First-principles data

Crystal; System; Functional; Remark; Equilibrium defect charge state across the full band gap of Si0.75Ge0.25 [e]
regular Hf atom (as a self-trapping site) near the interface of HfO2/SiO2 on Si0.75Ge0.25(001) strained to Si; 2.8 Å inside the amorphous HfO2 layer from interface 3 (second SiO2/HfO2 boundary), 5 O neighbours bonded; DFT-r2SCAN; "one site in one model; shallow levels aren't counted"; 0.00
interstitial O near the SiO2/Si0.75Ge0.25(110) interface, with Si0.75Ge0.25 strained to match Si; depth 0.3 Å in Si0.75Ge0.25 (interface 1), 2-fold Si coordination for q = 0, 2-fold for q = -2; HISS; "one site in one model; shallow levels aren't counted"; 0.00